Calculated properties

amorphous gallium zinc oxide with an atomic Ga:Zn ratio of 1:1, Zn atom (with a share of the trapped electrons; neighbours O at 2.00, 2.08 and 2.24 Å; nearest metal Zn at 2.42 Å; 2.84 Å from the defect) at an O vacancy holding one H (charge -1; as H on metal; the missing O was bonded to 1 Ga and 2 Zn; nearest metals Ga at 1.7 Å, Zn at 2.0 Å, Zn at 2.3 Å, Zn at 2.8 Å and Ga at 3.6 Å) by LAK ΔSCF on r2SCAN geometries (remark: not checked against measurements; a learned potential made the glass; it may ionize in a larger cell; metals trap two of the electrons; without the cell's charged background, about 0.2 eV higher per unit of positive charge) → Zn 2p core-level binding energy shift relative to the Zn average in the defect-free film -0.21 eV